tetragonal BeHg4Se5 (space group #82), +2% biaxial strain in the (001) plane, other dimensions held / vdW-DF2 / elastic strain energy: 5.563 meV/atom / mean in-plane stress (negative in compression): 1.432 GPa
monoclinic Ag3BiS2Te2 (space group #5) / DFT (PBEsol) / E_f: 0.0 eV per atom
trigonal Ca3N2 (tricalcium dinitride) (space group #164), +2.4% biaxial strain in the (10-10) plane, other dimensions held / hybrid DFT (HSE06) / calculated Eg: 2.4 eV; vs experiment: unstrained Ca3N2 (α, anti-bixbyite, Ia-3): band gap 1.55 eV
tetragonal ScGe2NbO8 (space group #119) / PET-OMat-S (machine-learned potential) / polycrystalline shear modulus in the Voigt-Reuss-Hill approximation: 78.29 GPa / Young's modulus (Voigt–Reuss–Hill average): 206.3 GPa / elastic stiffness coefficient c11: 317.3 GPa / elastic stiffness coefficient c12: 79.07 GPa / elastic stiffness coefficient c13: 130.7 GPa / elastic stiffness coefficient c33: 411.1 GPa
In3BN3P (space group P3m1), -1% biaxial strain in the (11-20) plane / DFT (r2SCAN) / length of lattice vector a: 3.430 Å / c-axis length: 11.40 Å / density: 6.071 g cm⁻³ / avg. NN distance rNN: 1.976 Å / shortest In nearest-neighbour distance: 2.120 Å / first-shell In bond distance (max.): 2.145 Å
CsLiPbF6 (space group P312) / SevenNet-l3i5 (machine-learned potential) / elastic stiffness coefficient c44: 9.90 GPa / νH: 0.301 / longitudinal acoustic velocity (polycrystalline average): 2.798 km s⁻¹ / speed of sound (shear waves, polycrystal): 1.493 km s⁻¹ / ΘD (elastic): 182.7 K
B19 MoPt, -1.6% biaxial strain in the (010) plane / AM05 / near-Fermi-level density of states (DOS, window half-width ≈ 0.2 eV): 0.758 states/eV per atom / mean magnitude of the group velocity on the Fermi surface: 3.558 10⁵ m/s / elastic strain energy: 15.78 meV/atom / mean in-plane stress (negative in compression): -10.55 GPa
TiAuNiAl (space group F-43m) / optB88-vdW / atomic volume: 15 Å³ per atom